Calculated properties

At the PBEsol level, ordered Si0.5Ge0.5 (P3m1) (+1.5% [1-100]/[0001] shear strain) (remark: doubtful: the gap is so narrow that the bands may be inverted) shows a m_h* (harmonic average over directions) of 0.138 mₑ. At the PBEsol level, K2HfF6 (C2/c) (+2% biaxial strain in the (001) plane) (remark: doubtful) shows a m_h* (harmonic average over directions) of 8.765 mₑ. At the PBEsol level, BVO4 (I-4) (remark: doubtful) shows a m_h* (harmonic average over directions) of 2.161 mₑ. According to LDA, SrCaSn2O6 (P4/mmm) (remark: doubtful) has a m_h* (harmonic average over directions) of 0.978 mₑ. According to PBE+D3, CsPbI3 (I4/mcm) (+2.4% uniaxial strain along [100]) has a m_h* (harmonic average over directions) of 0.198 mₑ. At the PBE level, Y2AlVO7 (Cm) (remark: doubtful) shows a m_h* (harmonic average over directions) of 4.913 mₑ. According to PBEsol, GaAlSeS (P3m1) has a m_h* (harmonic average over directions) of 0.394 mₑ. At the PBE+D3(BJ) level, ordered InCl0.25I0.75 (P3m1) (remark: doubtful: the gap is so narrow that the bands may be inverted) shows a m_h* (harmonic average over directions) of 0.972 mₑ. At the vdW-DF-C09 level, PbSrZrSnO6 (P4/mmm) shows a m_h* (harmonic average over directions) of 1.458 mₑ. According to PBE+D3(BJ), Na4GeO4 (P-1) (remark: doubtful) has a m_h* (harmonic average over directions) of 6.155 mₑ. According to r2SCAN+D3(BJ), Al6P2As3Sb (Cm) (remark: doubtful) has a m_h* (harmonic average over directions) of 0.309 mₑ. At the r²SCAN level, cubic K2PtBr6 (+1.2% [110]/[001] shear strain) shows a m_h* (harmonic average over directions) of 1.107 mₑ, a strain-induced change in total energy of 0.136 meV per atom and a τ_shear of 0.118 GPa. According to PBE+D3(BJ), TiSnS4 (P-3m1) (remark: doubtful: the gap is so narrow that the bands may be inverted) has a m_h* (harmonic average over directions) of 0.642 mₑ. At the LDA level, ZnSiN2 (P3m1) shows a m_h* (harmonic average over directions) of 0.715 mₑ, a G_Hill of 100.5 GPa, a polycrystalline Young's modulus (Hill) of 257.9 GPa, a C11 of 340.5 GPa and a C12 of 134.6 GPa. At the PBEsol level, chalcopyrite ZnSnP2 (I-42d) shows a m_h* (harmonic average over directions) of 0.145 mₑ. At the RPBE level, YIn2Al2N5 (Cm) (+2% uniaxial strain along [010], other dimensions held) shows a m_h* (harmonic average over directions) of 1.873 mₑ. At the mBJ level, H2ZnSO5 (P-1) (biaxially strained by -2.4% in the (100) plane) (remark: doubtful: the differences between the cells may be largely numerical noise or rounding) shows a m_h* (harmonic average over directions) of 2.250 mₑ. According to vdW-DF2, GeTiO3 (R-3) (biaxially strained by -1% in the (0001) plane) has a m_h* (harmonic average over directions) of 0.795 mₑ, a strain-induced change in total energy of 1.380 meV per atom and a mean in-plane stress σ_∥ (positive = tensile) of -2.064 GPa. According to r2SCAN+D4, ordered Mg0.5Zn0.5O (P3m1) (-3% biaxial strain in (10-10), no Poisson relaxation) has a m_h* (harmonic average over directions) of 1.286 mₑ. At the PBEsol level, ordered GaP0.5As0.5 (Cm) (ε_[001] = -1.6%, uniaxial) shows a m_h* (harmonic average over directions) of 0.184 mₑ, a strain-induced change in total energy of 1.883 meV per atom and a stress along the uniaxial loading direction (positive for tension) of -1.666 GPa. At the GLLB-SC level, Mg3HgS2Se2 (Cm) (remark: doubtful) shows a m_h* (harmonic average over directions) of 0.808 mₑ. According to r²SCAN, CdP2 (I4_122) (+1.5% [110]/[001] shear strain) has a m_h* (harmonic average over directions) of 0.540 mₑ, a strain-induced change in total energy of 0.665 meV per atom and a τ_shear of 0.630 GPa. According to PBE, ordered GaP0.4As0.6 (I-4m2) (biaxially strained by -0.8% in the (001) plane) has a m_h* (harmonic average over directions) of 0.096 mₑ, a strain-induced change in total energy of 1.075 meV per atom and a mean in-plane stress σ_∥ (positive = tensile) of -0.956 GPa. According to r²SCAN, In4BP5 (Cm) (biaxially strained by -1% in the (001) plane) has a m_h* (harmonic average over directions) of 0.173 mₑ, a strain-induced change in total energy of 1.964 meV per atom and a mean in-plane stress σ_∥ (positive = tensile) of -1.343 GPa.